DFT results

LaSeO3F [P-1], (100) surface, 9.2 Å thick film; r2SCAN; γ_surf: 0.40 J m⁻²
Ta4Nb5 [P-3m1], (10-10) surface, 12.0 Å thick film; r2SCAN; γ_surf: 2.64 J m⁻²
Mn2Fe5Co [I4mm], (100) surface, 5.9 Å thick film; HSE06 (remark: doubtful: it includes the strain energy of another functional's geometry); γ_surf: 1.78 J m⁻²
Nb3V3Pt2 [R32], (10-10) surface, 8.1 Å thick film; PBEsol; γ_surf: 2.83 J m⁻²
Rh3CoGa4 [P4/mmm], (110) surface, 6.3 Å thick film; HSE06 (remark: doubtful: it includes the strain energy of another functional's geometry); γ_surf: 1.43 J m⁻²
Pt3Cu2In [Cmmm], (010) surface, 6.0 Å thick film; PBEsol; γ_surf: 1.59 J m⁻²
IrCoCuAl [F-43m], (110) surface, 4.1 Å thick film; SevenNet-0 (machine-learned potential); γ_surf: 1.76 J m⁻²
PdCo2NiGe2 [P3m1], (11-20) surface, 8.0 Å thick film; HISS (remark: doubtful: it includes the strain energy of another functional's geometry); γ_surf: 0.81 J m⁻²